First-principles data

| crystal | symmetry | system | method | remark | result |
|---|---|---|---|---|---|
| a-In-Ga-Zn-O (In:Ga:Zn = 2:3:1) containing an Cl_i defect | - | at a site hosting a chloride anion at q = -1, Cl coordinated to two In (2.56 Å, 2.74 Å), EF = EC, ½Cl2 reference | HSE06 | a learned potential made the glass; not checked against measurements; one site in one model; includes a lasting rearrangement of the glass | formation energy of the defect in the -1 charge state -0.52 eV |
| ZnO (wurtzite), Y content 8.33% of cation sites, compensating cation vacancies 4.17% of cation sites | - | fully relaxed, single Zn42Y4O48 SQS | HSE06 | the same calculation in r2SCAN+rVV10 missed its lab check | high-frequency dielectric constant perpendicular to the c axis 3.69; ε∞,∥ 3.74 |
| Mo(110) surface with a 1/2 ML (2×1) oxygen overlayer in threefold sites | - | C atom (bonded to H and 2 O) of intact adsorbed HCOOH, coverage 0.89 × 10¹⁴ cm⁻² | r2SCAN ΔSCF on r2SCAN+rVV10 geometries | at best metastable, as a reacted form is lower | binding energy Eb of the carbon 1s level with respect to the Fermi energy after calibration to one experimental line 287.45 eV |
| amorphous InGaO_x (In/Ga = 1/1) | - | In atom (bonded to 5 O; 3.10 Å from the defect) at an O vacancy holding one H (charge -1; as H on metal; the missing O was bonded to 1 In and 2 Ga; nearest metals Ga at 1.9 Å, Ga at 2.1 Å, In at 2.2 Å, In at 3.5 Å and Ga at 3.7 Å) | HSE06 on r2SCAN geometries | such values missed their lab check, which had only other elements; a learned potential made the glass; metals trap two of the electrons, and in HSE06 such forms are almost never as stable as charge +1 | ¹¹⁵In C_Q 333 MHz |
| reaction Ru(tmm)(CO)3(g) + AlCl3(g) + 1/2 H2(g) → RuAl(s) + 2 C2H2(g) + 3 CO(g) + 3 HCl(g) | - | tmm: trimethylenemethane | CCSD(T) with measured sublimation enthalpies and rev-vdW-DF2's formation energy of the solid | - | 298 K reaction enthalpy 7.27 eV |
| a-SiO2 | - | one triplet O2 molecule, lowest-energy site in one cell, centered 3.18 Å from the nearest atom of the pristine glass, shortest O–O contact 3.11 Å | PBE0-D3(BJ) on r2SCAN+rVV10 geometries | not checked against measurements; a learned potential made the glass; the search can miss sites where the gas takes an electron or reacts | incorporation energy E_inc (free-gas reference, negative means bound) -0.26 eV |
| carbon-doped oxide (SiCOH) with one CH3 for every three Si (amorphous Si30C10O55H30 model) | - | one NO molecule, most stable location in one simulation box, center-to-nearest-atom distance in undisturbed glass: 2.2 Å, shortest contact: O···H 2.57 Å | r2SCAN on r2SCAN+rVV10 geometries | not checked against measurements; the glass is a bond-switching model; the search can miss sites where the gas takes an electron or reacts; a lower site may be missing | incorporation energy E_inc (free-gas reference, negative means bound) -0.07 eV |
| 4H-carborundum | P63mc | P_Si–B_Si complex, lowest-energy configuration for each charge state | r2SCAN | not checked against measurements | relaxation volume in charge state 0 -8.9 Å3; rate of change of formation energy with (001) in-plane biaxial tensile strain at charge 0 235 meV/%; lowest slope of formation energy vs. tensile strain among defect orientations, uniaxial stress along [100], charge 0 92 meV/%; rate of change of the formation energy with uniaxial-stress tensile strain along [100], q = 0, highest value over orientations 95 meV/% |
| Ca and Ti co-doped wurtzite AlN (8.33% and 8.33% of cation sites, respectively) | - | (0001)-oriented film at 0% biaxial strain, single Al40Ca4Ti4N48 special quasirandom structure, monodomain | LDA | not checked against measurements | elastic constant C11 331 GPa; elastic constant C12 145 GPa; elastic constant C13 124 GPa; elastic constant C33 283 GPa; elastic constant C44 98 GPa |
| amorphous InGaZnO4 (cooled at 3 K/ps) | - | O atom (neighbours Ga at 1.89 Å (which has 3 O), In at 2.15 Å (6 O), Zn at 2.16 Å (5 O), In at 2.30 Å (6 O); 3.28 Å from the defect) at an O vacancy (charge +1; the missing O was bonded to 1 Ga and 2 Zn; nearest metals Ga at 1.8 Å, Zn at 2.1 Å, Zn at 2.1 Å, Zn at 3.2 Å and Zn at 3.5 Å) | HSE06 on r2SCAN geometries | a learned potential made the glass; this form is never the stable one in HSE06 | Ns↑ − Ns↓ in the atom's PAW sphere 0.004 electrons; np↑ − np↓ within the atomic PAW sphere 0.046 electrons |
| amorphous In-Ga-Zn oxide (In:Ga:Zn = 2:1:2) | - | O atom (bonded to 2 In and 2 Zn; 3.01 Å from the defect) at interstitial H (charge -1; as H on metal; nearest metals Zn at 1.6 Å, In at 2.0 Å, Zn at 2.8 Å, Zn at 3.5 Å and Zn at 3.6 Å) | r2SCAN | such values missed their lab check; a learned potential made the glass; usually not the lowest form at this charge | ¹⁷O C_Q 2.97 MHz; asymmetry parameter of the nuclear quadrupole interaction 0.47 |
| gaseous SiOI2⁺ | - | doublet, cation of: diiodooxosilicon | ωB97X-D3(BJ) | - | zero-point energy correction 0.136 eV |
| second transition state in the aqueous cleavage of the Si-N bond of Si(NH2)3-NH2 (a cluster model of silicon nitride) by H3PO4 with H3O⁺ | - | 3 further explicit waters, etchant at 1 mol/L, its parts already together, associative path; at this point: 4 H transfers | B3LYP-D4/C-PCM | - | Si-N bond distance (bond to the leaving group) 1.795 angstrom; imaginary frequency magnitude 978 cm-1 |
| anatase (titanium(IV) oxide) | - | Al_Ti, charge 0, spin 1/2, about Cs symmetry, nucleus: O with 3 Ti at 1.92 to 2.00 Å, 2.72 Å from the atom with the most spin, mean of 2 alike | r2SCAN on HSE06 geometries | a lower, rearranged state exists | quadrupolar coupling constant χ of oxygen-17 -0.99 MHz; atomic spin population (Voronoi partitioning) 0.046 electrons |
| 2H-molybdenum(IV) selenide | - | Ru_i | r2SCAN+rVV10 | this charge state isn't settled | nearest-neighbor Ru-Se distance (charge state +1) 2.35 angstrom; nearest-neighbor Ru-Se distance (charge state 0) 2.32 angstrom |
| water-induced Si–O bond scission in aqueous Si(OH)3-OSiH3 (a molecular model of SiO2) | - | associative route in pure H₂O, 6 explicit waters in addition to the reactants | PBE0-D3(BJ)/SMD//B3LYP-D4 | this method missed its lab check | maximum Gibbs energy rise from the reactants or any minimum to a later transition state at 25 °C 72.2 kJ mol⁻¹; log10 of the pseudo-first-order Eyring rate constant per bond in s⁻¹ at 25 °C in pure water 0.1 |
| aqueous Si(OH)3-Cl + HF reaction (Si-Cl cleavage) | - | 3 additional explicit water molecules, 1 M etchant, direct pathway without adduct formation | ωB97M-V/SMD//B3LYP-D4 | this method missed its lab check | maximum Gibbs energy rise from the reactants or any minimum to a later transition state at 25 °C 46.1 kJ mol⁻¹; log10(k_Eyring/s⁻¹) per bond at 25 °C with 1 mol/L etchant 4.7; decimal logarithm of the second-order Eyring rate coefficient per bond in dm³ mol⁻¹ s⁻¹ at 25 °C and infinite dilution 4.7 |
| wurtzite GaN | P63mc | Mn on Ga's site, charge 0, spin 2, about C3v symmetry, nucleus: N with 4 Ga at 1.94 to 1.95 Å, 4.92 Å from the atom with the most spin, mean of 6 alike | r2SCAN on HSE06 geometries | in a test radical the isotropic part was over 25% off the all-electron value | a_iso(¹⁴N) 0.78 MHz; ¹⁴N dipolar HFCC A_dip (A∥ = A_iso + 2A_dip) 0.12 MHz |
| gas-phase reaction GeH3(OiPr) → GeH3(OH) + propene | - | - | PBE0-D3(BJ) | not checked against measurements | reaction enthalpy at 298 K 69.4 kJ mol⁻¹; reaction entropy at 298 K and 1 bar 169 J/(mol K) |
| GeSi3 | P-4m2 | Na_Si, ordered alloy, Wyckoff 2g, site coordination 2 Si + 2 Ge, d_avg = 2.38 Å | HSE06 | this method missed its lab check | (+1/0) donor level above the valence band 0.23 eV; (+1/0) donor level below the conduction band 0.70 eV |
| bare amorphous HfO2 | - | etch step *HfF3 + HF(g) → *HfF3-F + H (on 1 O) (HF splitting its H-F bond; once the site has reacted with 3 HF), 1.19 nm² cell | HSE06-D3(BJ)//r2SCAN+rVV10 | not checked against measurements; a higher saddle may lie on the way; a lower path may exist; one patch of a glass that a learned potential made; other bonds change too; the product isn't quite the equation's | barrier height for the reverse reaction 0.69 eV |
| bare C54-phase TiSi2(001) | - | tricarbonyl(trimethylenemethane)ruthenium adsorbed on a full inhibitor layer of acetic acid (bound by AcOH → C2H3O2* + H*; 3.2 per nm²), slab cell with a surface area of 1.57 nm² | rev-vdW-DF2//r2SCAN+rVV10 | not checked against measurements; the slab has a lower form | molecular adsorption energy, E(surface + molecule) − E(surface) − E(molecule) -0.62 eV |
| hydroxylated m-ZrO2(-111), bridging OH coverage 4.5 nm⁻² | - | reaction O-H* + Ru(EtCp)2 → O-Ru(EtCp)* + EtCpH (Ru(EtCp)2 = bis(ethylcyclopentadienyl)ruthenium), 1.33 nm² supercell, gas pressure 10 Pa | transition-state theory on ωB97M-V//r2SCAN+rVV10 | r2SCAN+rVV10 missed its lab check on sticking probabilities | Arrhenius activation energy for reaction from the adsorbed state (250 °C) 2.13 eV; log10[k(250 °C)/s⁻¹] for the adsorbed precursor state reacting -8.5; log10 of the backward rate constant (s⁻¹) at 250 °C 7.8; log10 of the probability of reaction per gas-surface collision at 250 °C -15.9 |
| amorphous indium gallium zinc oxide with an atomic ratio of In:Ga:Zn = 1:3:2 | - | Zn atom (bonded to 4 O at 1.88 to 2.18 Å), quenched structure 5, no defects | HSE06 on r2SCAN geometries | such values missed their lab check; a learned potential made the glass; the sign means little, as η is near 1 | ⁶⁷Zn quadrupole coupling constant (C_Q) 28.1 MHz |